[HSE] Sc5Al3N8 (P4mm): formation energy per atom = -1.70 eV/atom
[r²SCAN] NiCo3 (Pmmm): formation energy per atom = -0.01 eV/atom
[r²SCAN] BaCuSn (P-6m2): formation energy per atom = -0.44 eV/atom
[SevenNet-0+D3(BJ) (machine-learned potential)] Hf2H4Se3S (Cm) (remark: doubtful: it relaxed to a cell whose proportions differ from the given one's by over 8%): formation energy per atom = -0.86 eV/atom
[PET-MAD-S 1.6+D3(BJ) (machine-learned potential)] InGaSSe (Pm): formation energy per atom = -0.71 eV/atom
[r²SCAN] Mg3BeSeTe3 (Pmm2): formation energy per atom = -0.98 eV/atom
[HSE06+D3(BJ)] Zr3SeS (Cmcm): formation energy per atom = -1.42 eV/atom
[MS2] BaCa3Te4 (Pm-3m): formation energy per atom = -1.70 eV/atom
[r²SCAN] CaSnSb2O8 (Cmmm): formation energy per atom = -1.92 eV/atom
[AM05+SOC] half-Heusler NbIrGe (remark: doubtful: it includes the strain energy of another functional's geometry): formation energy per atom = -0.58 eV/atom
[GAM] W3Ti (Pmm2): formation energy per atom = 0.15 eV/atom
[GGA-PBEsol] CdZn2S3 (R3m): formation energy per atom = -0.73 eV/atom